Q: What does PBEsol give for TcAl intermetallic (P4/nmm)?
A: The resistivity of a square wire of width 8 nm at 300 K is 69.1 μΩ-cm.

Task: estimate the PBEsol result for the barium magnesium silicide BaMg2Si2 (I4/mmm).
Answer: resistivity of a square wire of width 8 nm at 300 K 78.3 μΩ-cm

Task: estimate the PBEsol result for Ba2NiSi3 (P-62m).
Answer: resistivity of a square wire of width 8 nm at 300 K 30.2 μΩ-cm

Q: What does PBEsol give for Sc4TaN5 (I4/m)?
A: The resistivity of a square wire of width 8 nm at 300 K is 27.5 μΩ-cm.

Task: estimate the PBEsol result for the yttrium hafnium nitride YHf2N3 (P-3m1).
Answer: resistivity of a square wire of width 8 nm at 300 K 24.9 μΩ-cm

Q: What does PBEsol give for the scandium titanium nitride ScTi4N5 (I4/m)?
A: The resistivity of a square wire of width 8 nm at 300 K is 22.6 μΩ-cm.

Q: What does PBEsol give for the scandium gallium oxide Sc3GaO (Pm-3m)?
A: The resistivity of a square wire of width 8 nm at 300 K is 41.3 μΩ-cm.

Task: estimate the PBEsol result for the neodymium copper tin germanide Nd3Cu4Sn2Ge2 (Immm).
Answer: resistivity of a square wire of width 8 nm at 300 K 29.4 μΩ-cm

Q: What does PBEsol give for SnAsTe3 (R3m)?
A: The resistivity of a square wire of width 8 nm at 300 K is 57.4 μΩ-cm.

Task: estimate the PBEsol result for ordered ZrGe1.5Si0.5 (Pmma).
Answer: resistivity of a square wire of width 8 nm at 300 K 36.4 μΩ-cm

Q: What does PBEsol give for Ti2InN MAX phase?
A: The resistivity of a square wire of width 8 nm at 300 K is 50.9 μΩ-cm.

Task: estimate the PBEsol result for the scandium titanium nitride ScTi3N4 (Pm-3m).
Answer: resistivity of a square wire of width 8 nm at 300 K 21.4 μΩ-cm

Q: What does PBEsol give for the hafnium zirconium carbide Hf2ZrC2 (C2/m)?
A: The resistivity of a square wire of width 8 nm at 300 K is 31.6 μΩ-cm.

Q: What does PBEsol give for Ti3Ni4Al2 (P-3m1)?
A: The resistivity of a square wire of width 8 nm at 300 K is 137.0 μΩ-cm.

Task: estimate the PBEsol result for HoPt (Cmcm).
Answer: resistivity of a square wire of width 8 nm at 300 K 17.9 μΩ-cm

Task: estimate the PBEsol result for V2C (divanadium carbide) (P-3m1).
Answer: resistivity of a square wire of width 8 nm at 300 K 53.2 μΩ-cm

Q: What does PBEsol give for Ti2Pd3Pt3 (P63/mmc)?
A: The resistivity of a square wire of width 8 nm at 300 K is 36.6 μΩ-cm.

Q: What does PBEsol give for the zirconium niobium carbide ZrNb2C3 (P-3m1)?
A: The resistivity of a square wire of width 8 nm at 300 K is 35.5 μΩ-cm.

Q: What does PBEsol give for the titanium zinc nitride Ti2ZnN (P63/mmc)?
A: The resistivity of a square wire of width 8 nm at 300 K is 39.6 μΩ-cm.

Q: What does PBEsol give for the titanium vanadium carbide TiV2C3 (P-3m1)?
A: The resistivity of a square wire of width 8 nm at 300 K is 49.2 μΩ-cm.

Task: estimate the PBEsol result for AuAl intermetallic (P21/m).
Answer: resistivity of a square wire of width 8 nm at 300 K 16.0 μΩ-cm